First-principles data

Crystal & Space group & System & Functional & Remark & Result \\
\hline
Cu1 Hf1 K1 Se2 Te1 & C2/m, monoclinic & - & r²SCAN & - & density ρ 5.90 g/cm3; E$_{hull}$ (compound itself excluded from the hull) 17 meV/atom; cohesive energy per atom 4.23 eV atom⁻¹ \\
Ti4Re2OsPd & P4/mmm & (110) surface & r²SCAN & - & γ$_{surf}$ 2.73 J/m2 \\
As2 Mg4 O1 & Pnma, orthorhombic & (001) slab & r2SCAN+rVV10 & - & γ$_{surf}$ 1.04 J/m2 \\
Co3 Fe2 Ga1 Ni1 Si1 & Pmn2$_{1}$, orthorhombic & - & r²SCAN & - & compression modulus 198 GPa \\
Cu2MoTe4 & I-43m & - & r²SCAN & - & magnetization M 0.00 Bohr magnetons per atom \\
Ag1 Ba3 F1 O6 Te1 & P2$_{1}$/m, monoclinic & (001) slab & r²SCAN & - & valence band maximum below the vacuum level 3.07 eV \\
N4 Si2 W1 & R3m, rhombohedral & C dopant on a N site (C$_{N}$) & the study of a defect (r2SCAN+rVV10, against HSE06's band edges) & - & E$_{f}$(defect) at E$_{F}$ = (E$_{V}$ + E$_{C}$)/2 for the most favorable chemical potentials 1.29 eV \\
C1 F2 Sc2 & P$\bar{3}$m1, trigonal & - & r²SCAN & - & density ρ 3.71 g/cm3; E$_{hull}$ (compound itself excluded from the hull) -63 meV/atom; cohesive energy per atom 6.17 eV atom⁻¹ \\
beta-PbO & - & (100) slab & r2SCAN+rVV10 & - & semi-local DFT electron affinity (EA) 2.55 eV; IE (semilocal DFT) 4.98 eV \\
B8 Br3 Ir6 Pd2 & P$\bar{1}$, triclinic & - & r²SCAN & - & atomic volume 18.8 Å³/atom \\
C26 Sc6 Zr21 & Fm$\bar{3}$m, cubic & - & r²SCAN & - & density ρ 5.90 g/cm3; E$_{hull}$ (compound itself excluded from the hull) 21 meV/atom; cohesive energy per atom 7.35 eV atom⁻¹; N(E$_{F}$) 0.20 per eV per atom \\
La8Rh7 & P-3m1 & - & r²SCAN & - & E$_{f}$ -0.77 eV atom⁻¹ \\
Hg5 K16 Te8 & P4/mmm, tetragonal & - & r2SCAN+rVV10 & - & atomic volume 37.7 Å³/atom \\
Mg5Co2Ti7N14 & C2/m & (100) surface, slab: large & r²SCAN & - & ΔE_H* (r2SCAN) -0.56 eV; E$_{ads}$ of OH (r2SCAN) 0.10 eV; E$_{ads}$(H) − E$_{ads}$(OH) (r²SCAN) -0.66 eV \\
Cu1 O16 S2 Sb6 & P$\bar{1}$, triclinic & - & r2SCAN+U+rVV10 & the magnetic order is undecided & site magnetic moment (max.) 0.70 μ_B; μ$_{0M}$ 0.03 T; energy advantage of parallel spin alignment over the best alternative arrangement -1 meV per magnetic atom \\
MgTi6Ru7 & R-3 & (12-32) surface & r²SCAN & - & γ$_{surf}$ 2.87 J/m2 \\
Ge1 Mg23 N16 & P1, triclinic & (1$\bar{1}$0) slab & r²SCAN & - & γ$_{surf}$ 1.32 J/m2 \\
Si1 Tc1 V2 & F$\bar{4}$3m, cubic & - & PBEsol & - & compression modulus 244 GPa \\
ThPtGe & F-43m & (311) surface & r²SCAN & may be polar & γ$_{surf}$ 1.47 J/m2 \\
Be1 P1 Ti1 & P6$_{3}$/mmc, hexagonal & - & r²SCAN & - & atomic volume 12.0 Å³/atom \\
TiMoN2 & P63/mmc & - & r²SCAN & - & density ρ 7.33 g/cm3; E$_{hull}$ (compound itself excluded from the hull) 202 meV/atom; cohesive energy per atom 6.01 eV atom⁻¹; N(E$_{F}$) 0.69 per eV per atom \\
Au6 Cu18 Te1 Tl1 & Pmmm, orthorhombic & - & r²SCAN & - & magnetization M 0.00 Bohr magnetons per atom \\
Ba2 O6 Th1 Zr1 & P2$_{1}$/c, monoclinic & - & HSE06 & - & atomic volume 16.4 Å³/atom \\
Au1 Mn1 Pt1 & Imm2, orthorhombic & (015) slab & r²SCAN & - & γ$_{surf}$ 1.39 J/m2 \\
Al1 O4 Ta1 & I4$_{1}$md, tetragonal & - & r2SCAN+rVV10 & - & energy separation to the next conduction band at the CBM 0.78 eV; minimum splitting between the top two valence bands near the VBM 0.66 eV; hole effective mass in the lightest direction 1.64 m_0; m$_{h}$* along the heaviest direction 2.08 m_0; splitting between the spin-up and spin-down valence band maxima 0.00 eV; energy separation to the next band at the valence band maximum 0.68 eV \\
Pd1 Sn1 Th1 & F$\bar{4}$3m, cubic & (100) slab, sites: 1 & the study of adsorption in the RPA (on RPBE's orbitals and r2SCAN's structures) & - & adsorption energy of CO in the random phase approximation -0.78 eV \\
Ti5Ge4 & Pnma & - & r²SCAN & - & compression modulus 138 GPa \\
AlZr2O4(AsO4) & I-4 & - & r²SCAN & - & compression modulus 223 GPa \\
Mo2ReSi6 & Fmmm & - & r²SCAN & - & calculated VBM–CBM gap 0.00 eV \\
Al1 N3 Ta2 & P6$_{3}$/mmc, hexagonal & (10$\bar{1}$0) slab & r²SCAN & - & work function 3.81 eV \\
SrBi2O4 & P42/mbc & - & r2SCAN+rVV10, with faces that a learned potential relaxed and DFT didn't & - & energy of formation of a 5 nm nanocrystal based on surface slabs optimised with an ML potential instead of DFT -1.686 eV atom⁻¹ \\
Rh3AgSn2 & C2/m & - & r²SCAN & - & modulus of rigidity (G) 55 GPa; elastic modulus 149 GPa \\